compound  symmetry  case  theory  remark  ε(0)  measured
Rb2LiRhBr6  P-3m1  +3% uniaxial strain along [11-20]  GGA-PBEsol  -  8.8  -
wurtzite gallium(III) phosphide  P6₃mc  under 1.5 GPa pressure  r²SCAN  -  11.0  GaP (cubic, F-43m) at ambient pressure: static permittivity 11.1
monoclinic lithium peroxide (LiO)  C2/m  -  r²SCAN  -  6.5  -
hexagonal InGaO₃  P6₃/mmc  uniaxial [112̄0] strain of -2.25%, laterally clamped  GGA-PBEsol  -  12.3  -
tetragonal germanium diselenide (GeSe₂)  I4̄2d  +1.5% isotropic strain within the (110) plane  r²SCAN  -  9.2  -
trigonal yttrium gallium aluminum nitride (YGa₄AlN₆)  P3m1  -  r²SCAN  -  11.1  -
triclinic BaBTe₃  P1  -  GGA-PBEsol  doubtful  13.1  -
orthorhombic BAl₂N₃  Imm2  -  r²SCAN+D3(BJ)-ATM  -  11.1  -
RbCdSbBr3Cl3  P1  -1.6% uniaxial strain along [100]  r²SCAN  -  12.0  -
monoclinic Cu₂CdSiO₄  C2/m  -  GGA-PBEsol  doubtful  10.5  -
cubic barium strontium osmium hydride (BaSrOsH₆)  F4̄3m  -  DFT-LDA  -  11.2  -
tetragonal Rb₂AsCl₅  I4mm  -  r²SCAN+D4  -  7.1  -
Mg3Zn2O5  R-3m  -  GGA-PBEsol  -  15.5  -
K2TlVSe4  I-42m  at 0.5 GPa  r²SCAN  -  13.1  -
tetragonal aluminium tantalate (AlTaO₄)  I4₁/a  -  GGA-PBEsol  -  22.3  -
orthorhombic BaSeBr  Immm  -  GGA-PBEsol  -  7.4  -